- corundum-type In2O3 in R-3c, neutral O vacancy, 30-atom cell: PBEsol calculated gap between the highest occupied and lowest unoccupied levels 0.091 eV
- Al4P3As in R3m, neutral As vacancy, 32-atom cell: PBE calculated gap between the highest occupied and lowest unoccupied levels 0.000 eV
- Ge2Si9C in P3m1, trigonal: HSE06 calculated gap between the highest occupied and lowest unoccupied levels 0.000 eV
- In3GaTe2Se2 in P3m1, trigonal, As_Se defect (next to 3 Ga), 1 in 8: PBE+D3(BJ) calculated gap between the highest occupied and lowest unoccupied levels 0.000 eV
- SnSi3Ge4 in Cm, B substituting for Si (site 2 of 3), 8.33% B: LDA calculated gap between the highest occupied and lowest unoccupied levels 0.000 eV
- Cu2AlGaO4 in P-3m1, Hg substituting for Cu, 1 in 8: HSE06 calculated gap between the highest occupied and lowest unoccupied levels 0.595 eV, total spin moment ms of the cell 0.997 μ_B, highest spin moment of any atom 0.258 μ_B
- ordered MoTe1.5S0.5 in Cm, monoclinic, P_Te defect (site 3 of 6), 16.7% P: revTPSS calculated gap between the highest occupied and lowest unoccupied levels 0.000 eV
- InGa4P2As3 in R3m, rhombohedral, Ge_In defect, 1 in 4: PBE calculated gap between the highest occupied and lowest unoccupied levels 0.000 eV